Computed values

SrAg2Zn (R3m) was studied in r2SCAN+SOC, where its formation energy per atom equals -0.2 eV atom⁻¹.

Within DFT-r2SCAN, RbKH2Cl4 (I422) is found to have a maximum zone-centre vibrational frequency of the computational cell of 877.5 1/cm and a mixing enthalpy with respect to I4/mcm KHCl2 and I4/mcm RbHCl2 of 3.872 meV atom⁻¹.

Within optB86b-vdW, Al4BAs5 (R3m) (remark: doubtful: it includes the strain energy of another functional's geometry) is found to have a formation energy per atom of -0.3 eV atom⁻¹.

Within DFT-PBEsol, Cd3PClI2 (Pm) is found to have a formation energy per atom of -0.6 eV atom⁻¹.

SrAg2PbGe (Imm2) was studied in DFT-r2SCAN, where its DOS near EF (about ±0.2 eV) equals 0.294 states/eV per atom.

rh-indium oxide (under biaxial strain of -1.5% in the (11-20) plane) was studied in DFT-r2SCAN, where its elastic strain energy equals 4.705 meV atom⁻¹ and its ⟨σ∥⟩ (tension positive) equals -4.009 GPa.

Within r2SCAN+SOC, RuAl3 (C2/c) is found to have a DOS near EF (about ±0.2 eV) of 0.620 states/eV per atom.

half-Heusler LiAlGe was studied in DFT (LDA), where its DOS near EF (about ±0.2 eV) equals 0.030 states/eV per atom.

Cd2Ge2P3As (C2) was studied in DFT (LDA), where its effective mass of electrons equals 0.04 m0.

Within DFT-HSE06, Mn2PdGe (P4/mmm) is found to have a DOS near EF (about ±0.2 eV) of 0.301 states/eV per atom, a spin polarization near the Fermi level of -3.97 % and a max. atomic spin moment ms of 4.342 μB.

Ba2MgF6 (P-3m1) was studied in SevenNet-0+D3(BJ) (machine-learned potential) (remark: without LO-TO splitting), where its highest-frequency Γ mode without LO–TO splitting equals 429 1/cm.

Within DFT (LDA), CaBiTe3 (C2/m) (remark: doubtful: it includes the strain energy of another functional's geometry) is found to have a formation energy per atom of -0.5 eV atom⁻¹.

MgZn3S4 (P-43m) (under biaxial strain of -1.5% in the (001) plane) was studied in DFT-PBEsol, where its elastic strain energy equals 2.648 meV atom⁻¹ and its ⟨σ∥⟩ (tension positive) equals -1.241 GPa.

In3SnPb2Sb3 (R3) was studied in MACE-MPA-0 (machine-learned potential), where its S-wave velocity of the polycrystalline material equals 1.171 km/s and its Debye temperature ΘD from the average sound velocity equals 123.8 K.

Within PET-OMAD-S (machine-learned potential), tantalum digermanide (TaGe2) (P6222) (at a pressure of 15 GPa) is found to have a frequency of the lowest Γ-point optical mode (negative values denote imaginary frequencies) of 104.9 1/cm.

RbCa2TaO5 (Immm) was studied in DFT-HSE06, where its effective mass of electrons equals 1.00 m0.

CeScSi (I4/mmm) (-3% biaxial strain in the (001) plane, other dimensions held) was studied in SevenNet-0 (machine-learned potential), where its frequency of the lowest Γ-point optical mode (negative values denote imaginary frequencies) equals 63.00 1/cm.

HfCo3B (Pm-3m) was studied in DFT (LDA), where its GH equals 118.2 GPa, its Hill Young's modulus EH equals 307.2 GPa, its elastic stiffness c11 equals 497.7 GPa, its elastic stiffness c12 equals 134.9 GPa, its elastic stiffness c44 equals 88.12 GPa and its VRH Poisson's ratio equals 0.300.

Within DFT-r2SCAN, CsKBiF6 (P3m1) is found to have a formation energy per atom of -2.6 eV atom⁻¹.

HfTiBS (P-3m1) was studied in MACE-MPA-0 (machine-learned potential), where its frequency of the lowest Γ-point optical mode (negative values denote imaginary frequencies) equals 92.97 1/cm.

Within DSH, Cs2SeI4 (I4/mmm) is found to have a calculated direct band gap of 3.738 eV.

Within vdW-DF3-opt2, LaYSeS (R3m) is found to have a DOS near EF (about ±0.2 eV) of 0.444 states/eV per atom and an average Fermi velocity of 4.971 10⁵ m/s.

Within SCAN0, AuLiCuPSe4 (I-4) (uniaxial strain ε = +0.5% along [001]) is found to have a mean atomic volume of 22 Å³/atom.

La2AgAuIn2Ga4 (C2) (under biaxial strain of -1.6% in the (001) plane) was studied in HSEsol+SOC, where its DOS near EF (about ±0.2 eV) equals 0.254 states/eV per atom.

Within DFT-r2SCAN, CaNi2PtAl2 (Cmmm) is found to have a calculated density of 7.176 g/cm^3, an average nearest-neighbor distance of 2.542 angstrom, an a-axis lattice constant of 5.190 angstrom, a unit cell dimension b of 9.484 angstrom, a c-axis lattice parameter of 3.822 angstrom and a Ni–neighbour distance averaged over the 8 closest atoms of 2.530 angstrom.

Within r2SCAN+SOC, B3P2Sb (P-4m2) is found to have a mean atomic volume of 14 Å³/atom.

Within MS2, LaHfP2 (R-3m) is found to have a formation energy per atom of -1.5 eV atom⁻¹.

Hf2V3Pt (R-3m) (uniaxial strain ε = +1.5% along [0001]) was studied in PET-OMAD-S (machine-learned potential) (remark: without LO-TO splitting), where its highest-frequency Γ mode without LO–TO splitting equals 307 1/cm.

Within DFT-HSE06, LaAuGa6 (P4/mmm) (at 10 GPa) is found to have a mean atomic volume of 18 Å³/atom.

FeCo4 (R-3m) was studied in DFT-HSE06, where its DOS near EF (about ±0.2 eV) equals 0.409 states/eV per atom, its spin polarization near the Fermi level equals -48.64 % and its max. atomic spin moment ms equals 3.330 μB.

Within DFT-HSE06, InBSb2 (P-4m2) (uniaxial strain ε = -1.6% along [001]) is found to have a calculated E_gap of 0.0 eV.

SrCu2O3 (Pmmn) (uniaxial strain ε = -1.5% along [001]) was studied in HSE12s, where its DOS near EF (about ±0.4 eV) equals 0.240 states/eV per atom, its elastic strain energy equals 1.053 meV atom⁻¹ and its tension-positive uniaxial stress equals -1.680 GPa.